First-principles data

When the (001) surface of Cu₂HgSiSe₄ (space group I4̄2m) is calculated with r²SCAN+rVV10 (remark: may be polar), the γ_surf is 1.17 J m⁻².
We ran r2SCAN meta-GGA on V2Mn3Ga (space group P-3m1) and found that its incompressibility is 90 GPa.
When SnO (space group Pca21) is calculated with r²SCAN+rVV10, the shear modulus G is 17 GPa and the modulus of elasticity is 40 GPa.
We ran optB86b-vdW on Ru₂Si (space group Pnma) and found that its volumetric mass density is 9.73 g/cc, its energy above the convex hull of competing phases is 39 meV/atom and its density of states at the Fermi level is 0.77 per eV per atom. In experiments on Ru2Si (Pnma), the density is 9.75 g/cm³ (orthorhombic).
We ran r2SCAN meta-GGA on TiV₂C (space group P4/nmm) and found that its mean atomic volume is 12.2 Å3/atom.
When Ge5Te6 (space group R-3m) is calculated with HSEsol, the net spin moment is 0.00 μB/atom.
When Y₄CdS₂ (space group Cmcm) is calculated with r2SCAN meta-GGA, the volumetric mass density is 5.04 g/cc, the energy above the convex hull of competing phases is 0 meV/atom, the cohesive energy is 4.79 eV atom⁻¹ and the density of states at the Fermi level is 0.69 per eV per atom.
When Ca(N₃)₂ (space group Fddd) (temperature: 300) is calculated with HSE06 hybrid DFT, the highest principal lattice thermal conductivity at room temperature from the Peierls–Boltzmann equation with the HSE06 hybrid functional is 2.56 W m⁻¹ K⁻¹, the average isotopically pure lattice thermal conductivity at room temperature (BTE, HSE06) is 2.16 W m⁻¹ K⁻¹, the relative weight of the four-phonon channel in the scattering of phonons that carry heat, from HSE06-based Boltzmann transport at room temperature is 28.0 %, the thermal-conductivity-weighted median phonon mean free path at room temperature from HSE06 BTE calculations is 4.9 nm, the κph(300 K) along a from HSE06 Boltzmann transport calculations is 2.56 W m⁻¹ K⁻¹ and the lattice contribution to the thermal conductivity along b at room temperature (Boltzmann transport, HSE06 hybrid functional) is 2.44 W m⁻¹ K⁻¹.